Simulation summary

RuCuAl4 [P4/nbm, no. 125], (101) face, slab thickness = 11.7 Å by hybrid DFT (HSE06) (remark: doubtful: it includes the strain energy of another functional's geometry) => surface energy σ 1.42 J m⁻²
LiMgCl2Br [P21/m, no. 11], (010) face, slab thickness = 5.6 Å by DFT (PBEsol) => surface energy σ 0.30 J m⁻²
Co3Ga2Al2 [R-3m, no. 166], (0001) face, slab thickness = 12.8 Å by SOGGA => surface energy σ 1.70 J m⁻²
Sc2TiAs3 [I4/mmm, no. 139], (110) face, slab thickness = 8.0 Å by hybrid DFT (HSE06) (remark: doubtful: it includes the strain energy of another functional's geometry) => surface energy σ 0.63 J m⁻²
Ni6SnTe2 [I4mm, no. 107], (100) face, slab thickness = 5.6 Å by HSE12s (remark: doubtful: it includes the strain energy of another functional's geometry) => surface energy σ 1.14 J m⁻²
CoNi [Pnma], (010) surface, 7.9 Å film by DFT (PBEsol) => surface energy σ 2.45 J m⁻²
Rh2PdZn3 [P4/mmm, no. 123], (110) face, slab thickness = 8.4 Å by PET-MAD-S 1.6 (machine-learned potential) => surface energy σ 1.68 J m⁻²
BaCa3Ge2 [Pmc21, no. 26], (110) face, slab thickness = 4.3 Å by rev-vdW-DF2 (remark: doubtful: it includes the strain energy of another functional's geometry) => surface energy σ 0.73 J m⁻²
CoPt3Cu2 [Pmm2, no. 25], (110) face, slab thickness = 6.5 Å by DFT (PBEsol) => surface energy σ 1.85 J m⁻²
SrMgPd2Ga [I-4m2], (100) surface, 6.3 Å film by mBEEF (remark: doubtful: it includes the strain energy of another functional's geometry) => surface energy σ 0.90 J m⁻²
LaCoO3 [Pnma], (100) surface, 10.6 Å film by DFT (PBEsol) (remark: doubtful) => surface energy σ 1.20 J m⁻²
NiTaO4 [I41md, no. 109], (110) face, slab thickness = 11.6 Å by DFT (r2SCAN) => surface energy σ 1.10 J m⁻²